NaSc2I6 (P3) by r²SCAN+rVV10 → heat of formation -1.42 eV/atom
K4ZnP2 (R-3m) by DFT-PBE → calculated smallest direct gap 1.02 eV
MgPt(CN)2 (P63/mmc) by DFT (r2SCAN) → heat of formation -0.25 eV/atom
RbY(SeO3)Cl2 (P-1) by DFT (r2SCAN) → heat of formation -2.23 eV/atom
Ba3Mn4As2P4 (Pmm2) by DFT (r2SCAN) → heat of formation -1.02 eV/atom
Na2Pd3Pb4 (P6/mmm) by DFT (r2SCAN) → volume per atom 25.2 Å³ per atom
Mg3TeS2 (Imm2) by hybrid DFT (HSE06) → calculated band gap 2.87 eV
MnNi8Sb (P4/m) by DFT-PBE → calculated band gap 0.00 eV
Rb3MnBr5 (Cmcm) by r²SCAN+rVV10 → heat of formation -1.69 eV/atom
KLiMoO4 (P63) by DFT (r2SCAN) → magnetic moment 0.00 Bohr magnetons per atom
Th3Se4 (I-43d) by DFT (r2SCAN) → magnetic moment 0.00 Bohr magnetons per atom
Ba2MgMoO6 (R-3m) by DFT (r2SCAN) → volume per atom 13.8 Å³ per atom